DFT results

r²SCAN gives rock-salt AgI an electronic permittivity of 6.61. Measurements on AgI (phase not stated) find an electronic permittivity of 4.91 (low temperature).

r²SCAN gives tetragonal LiYO2 an electronic permittivity of 3.53, a lowest optical vibration of -57 cm⁻¹ and a highest vibration at Γ, with the longitudinal shift of 696 cm⁻¹.

r²SCAN gives monoclinic KNa2B3O6 (P2_1/c, monoclinic) an electronic permittivity of 2.34, a lowest optical vibration of 50 cm⁻¹, a highest vibration at Γ, with the longitudinal shift of 1574 cm⁻¹ and a polar coupling factor 1/ε∞ − 1/ε0 of 0.286.

r²SCAN gives KBH4 (R3m) an electronic permittivity of 2.06, a lowest optical vibration at Γ of 28 cm⁻¹ and a highest vibration at Γ, with the longitudinal shift of 2408 cm⁻¹.

r²SCAN gives reidite (ZrSiO4) (I41/a) an electronic permittivity of 4.22, a lowest optical vibration of 200 cm⁻¹, a highest vibration at Γ, with the longitudinal shift of 1022 cm⁻¹ and a width of negative permittivity between 770 and 1250 cm⁻¹ of 57 cm⁻¹. Measurements on ZrSiO4 (phase not stated) find an electronic permittivity of 3.8 (refractive index squared).

r²SCAN predicts that NaSrB5O9 (P1) has an electronic permittivity of 2.30.

r²SCAN gives tetragonal LiBF4 (I4_1/amd, tetragonal) an electronic permittivity of 1.91.

GGA-PBEsol predicts that cubic Na2Be(CN2)2 (Pn-3m, cubic) has an electronic permittivity of 2.70, a lowest optical vibration at Γ of -186 cm⁻¹ and a highest vibration at Γ, with the longitudinal shift of 2267 cm⁻¹.